Simulation summary

r²SCAN run on rock-salt ThP finished: intensity reflection coefficient at 450 nm = 26 %, intensity reflection coefficient at 550 nm = 19 %, intensity reflection coefficient at 633 nm = 15 %, intensity reflection coefficient at 650 nm = 16 %
r²SCAN run on Mg3Ga (Pm-3m) finished: intensity reflection coefficient at 450 nm = 80 %, intensity reflection coefficient at 550 nm = 80 %, intensity reflection coefficient at 633 nm = 83 %, intensity reflection coefficient at 650 nm = 82 %
r²SCAN run on La2Pd6Sn (P-3m1) finished: intensity reflection coefficient at 450 nm = 49 %, intensity reflection coefficient at 550 nm = 50 %, intensity reflection coefficient at 633 nm = 54 %, intensity reflection coefficient at 650 nm = 53 %
r²SCAN run on Y3Au2Al3 (P-62m) finished: intensity reflection coefficient at 450 nm = 49 %, intensity reflection coefficient at 550 nm = 58 %, intensity reflection coefficient at 633 nm = 66 %, intensity reflection coefficient at 650 nm = 68 %
r²SCAN run on HfCu4Si2 (P42/mnm) finished: intensity reflection coefficient at 450 nm = 46 %, intensity reflection coefficient at 550 nm = 45 %, intensity reflection coefficient at 633 nm = 48 %, intensity reflection coefficient at 650 nm = 48 %
r²SCAN run on BaIr2PdGa4 (R-3m) finished: intensity reflection coefficient at 450 nm = 46 %, intensity reflection coefficient at 550 nm = 53 %, intensity reflection coefficient at 633 nm = 56 %, intensity reflection coefficient at 650 nm = 57 %
r²SCAN run on ScAg3In (Cmcm) finished: intensity reflection coefficient at 450 nm = 48 %, intensity reflection coefficient at 550 nm = 50 %, intensity reflection coefficient at 633 nm = 57 %, intensity reflection coefficient at 650 nm = 58 %
r²SCAN run on CaAg2Ge (Cm) finished: intensity reflection coefficient at 450 nm = 52 %, intensity reflection coefficient at 550 nm = 54 %, intensity reflection coefficient at 633 nm = 52 %, intensity reflection coefficient at 650 nm = 51 %
r²SCAN run on SrPtGeSi2 (I4mm) finished: intensity reflection coefficient at 450 nm = 46 %, intensity reflection coefficient at 550 nm = 46 %, intensity reflection coefficient at 633 nm = 50 %, intensity reflection coefficient at 650 nm = 53 %
r²SCAN run on HfTiCSe (R3m) finished: intensity reflection coefficient at 450 nm = 34 %, intensity reflection coefficient at 550 nm = 38 %, intensity reflection coefficient at 633 nm = 44 %, intensity reflection coefficient at 650 nm = 44 %
r²SCAN run on Cu6ZnSn (P-6m2) finished: intensity reflection coefficient at 450 nm = 52 %, intensity reflection coefficient at 550 nm = 55 %, intensity reflection coefficient at 633 nm = 78 %, intensity reflection coefficient at 650 nm = 81 %
r²SCAN run on BaPdPt2Ga4 (R-3m) finished: intensity reflection coefficient at 450 nm = 34 %, intensity reflection coefficient at 550 nm = 61 %, intensity reflection coefficient at 633 nm = 68 %, intensity reflection coefficient at 650 nm = 68 %
r²SCAN run on Ca2Pt2In3Ge (Cm) finished: intensity reflection coefficient at 450 nm = 51 %, intensity reflection coefficient at 550 nm = 50 %, intensity reflection coefficient at 633 nm = 53 %, intensity reflection coefficient at 650 nm = 54 %
r²SCAN run on Y3Ni2Cu (P4/mmm) finished: intensity reflection coefficient at 450 nm = 38 %, intensity reflection coefficient at 550 nm = 41 %, intensity reflection coefficient at 633 nm = 47 %, intensity reflection coefficient at 650 nm = 49 %
r²SCAN run on HfPtGe (Pnma) finished: intensity reflection coefficient at 450 nm = 47 %, intensity reflection coefficient at 550 nm = 52 %, intensity reflection coefficient at 633 nm = 53 %, intensity reflection coefficient at 650 nm = 53 %
r²SCAN run on IrP4 (P21/c) finished: intensity reflection coefficient at 450 nm = 38 %, intensity reflection coefficient at 550 nm = 32 %, intensity reflection coefficient at 633 nm = 35 %, intensity reflection coefficient at 650 nm = 36 %
r2SCAN+rVV10 run on Ag3IrBr8 (R-3m) finished: intensity reflection coefficient at 450 nm = 12 %, intensity reflection coefficient at 550 nm = 12 %, intensity reflection coefficient at 633 nm = 10 %, intensity reflection coefficient at 650 nm = 11 %
r²SCAN run on HfPdGa (P-62c) finished: intensity reflection coefficient at 450 nm = 51 %, intensity reflection coefficient at 550 nm = 55 %, intensity reflection coefficient at 633 nm = 55 %, intensity reflection coefficient at 650 nm = 57 %
r²SCAN run on Y3Pd3Zn (Cmcm) finished: intensity reflection coefficient at 450 nm = 39 %, intensity reflection coefficient at 550 nm = 57 %, intensity reflection coefficient at 633 nm = 60 %, intensity reflection coefficient at 650 nm = 61 %
r²SCAN run on Ni7GaSb2As2 (I4/mmm) finished: intensity reflection coefficient at 450 nm = 59 %, intensity reflection coefficient at 550 nm = 64 %, intensity reflection coefficient at 633 nm = 65 %, intensity reflection coefficient at 650 nm = 66 %
r²SCAN run on BaSrRuO4 (I4mm) finished: intensity reflection coefficient at 450 nm = 18 %, intensity reflection coefficient at 550 nm = 20 %, intensity reflection coefficient at 633 nm = 16 %, intensity reflection coefficient at 650 nm = 16 %
r²SCAN run on EuRh2Ge2 (I4/mmm) finished: intensity reflection coefficient at 450 nm = 43 %, intensity reflection coefficient at 550 nm = 46 %, intensity reflection coefficient at 633 nm = 49 %, intensity reflection coefficient at 650 nm = 50 %
r²SCAN run on PtIn4 (I4/mmm) finished: intensity reflection coefficient at 450 nm = 67 %, intensity reflection coefficient at 550 nm = 69 %, intensity reflection coefficient at 633 nm = 66 %, intensity reflection coefficient at 650 nm = 66 %
r²SCAN run on Rh2PdSi (P4/mmm) finished: intensity reflection coefficient at 450 nm = 56 %, intensity reflection coefficient at 550 nm = 60 %, intensity reflection coefficient at 633 nm = 64 %, intensity reflection coefficient at 650 nm = 65 %